DFT results

Within r2SCAN+rVV10+SOC, VTi$_3$S$_4$Te$_4$ [#156] is found to have a net magnetic moment μ of 0.1 μ_B/atom.
MnV$_2$S$_2$Se$_2$ [#12] (parallel spin alignment) was studied in DFT-HSE06, where its net magnetic moment μ equals 0.7 μ_B/atom.